When Mg2GeSe4 (Fd-3m) (at 4.5 GPa) is calculated with PET-MAD-S 1.6 (machine-learned potential), the lowest optical phonon at the zone centre (negative if imaginary) is 61.16 cm⁻¹.
When NaLiO (F-43m) is calculated with DFT-LDA, the lowest optical phonon at the zone centre (negative if imaginary) is 312.2 cm⁻¹.
We ran DFT (PBEsol) on Al3B2P3As2 (R3m) (-0.75% biaxial strain in the (0001) plane) and found that its lowest optical phonon at the zone centre (negative if imaginary) is 59.80 cm⁻¹.
We ran vdW-DF2 on ordered In0.5Al0.5O (P6_3/mmc, #194) and found that its lowest optical phonon at the zone centre (negative if imaginary) is 38.68 cm⁻¹.